Crystal; Space group; System; Functional; Remark; Result
B2 ScAl; Pm-3m; on the lattice of ScPt; PBE; doubtful; mean magnitude of the group velocity on the Fermi surface 4.564 10⁵ m/s
orthorhombic PbGe3S2Se2; No. 44; -; rVV10; -; calculated band gap 0.49 eV
orthorhombic LiZrNbAg; No. 25; on the lattice of LiZrNbCu; RPBE; -; near-Fermi-level density of states (DOS, window half-width ≈ 0.2 eV) 0.846 states/eV per atom
FeIr6Au; P4/mmm; -; MACE-MPA-0 (machine-learned potential); -; incompressibility 305 GPa
orthorhombic Hf2CN; No. 47; -; r²SCAN; -; "density ρ 13.31 g/cm³; mean nearest-neighbour distance 2.283 Å"
trigonal ordered Sn0.125Si0.875C; No. 156; +4.5% shear strain between [0001] and [1-100]; PBE; -; "mean nearest-neighbour distance 1.904 Å; distance from carbon to the closest atom in its first coordination shell 1.849 Å; distance from C to its farthest first-shell neighbor 2.060 Å"
Heusler Ni2MnGe; -; -; AM05; -; "near-Fermi-level density of states (DOS, window half-width ≈ 0.2 eV) 0.675 states/eV per atom; mean magnitude of the group velocity on the Fermi surface 4.038 10⁵ m/s; spin polarization around the Fermi energy -23.22 %; maximum site-projected spin moment 3.370 μB"
ZnCl2; -; atomically thin sheet, -2% biaxial strain in its plane; PET-MAD-S 1.6 (machine-learned potential); -; "strain energy Es 6.062 meV/atom; average in-plane stress σ2D (+ tensile, − compressive) -1.388 N/m"
trigonal ordered Cd0.5Mg0.5S0.5Se0.5; No. 156; +1% uniaxial strain along [1-100]; r²SCAN; -; effective mass of electrons 0.19 m₀
cubic NiV2; No. 225; -; SevenNet-0 (machine-learned potential); without LO-TO splitting; highest phonon wavenumber at q = 0 (without LO–TO splitting) 257 cm^-1
GeS; -; atomically thin sheet; PBE; -; valence band maximum below the vacuum level 5.05 eV
monoclinic VBrCl; No. 8; at 1.5 GPa; PBE+D3(BJ); -; "distance from Cl to its farthest first-shell neighbor 2.463 Å; volumetric change -5.219 %"
Hf3SnO8; P-43m; -; r²SCAN; without LO-TO splitting; highest phonon wavenumber at q = 0 (without LO–TO splitting) 735 cm^-1
TaNbCo4; P-3m1; -2% biaxial strain in the (0001) plane; PBE; -; εzz (z normal to the (0001) plane) 1.583 %
Mo2S3Te; P3m1; +1% uniaxial strain along [11-20]; rVV10; -; "unit cell dimension a 3.308 Å; lattice parameter c 12.84 Å; density ρ 5.638 g/cm³; mean nearest-neighbour distance 2.495 Å; distance from molybdenum to the closest atom in its first coordination shell 2.434 Å; distance from Mo to its farthest first-shell neighbor 2.744 Å"
BaAl2HfO6; R32; -; HSE06@PBE; -; calculated band gap 5.02 eV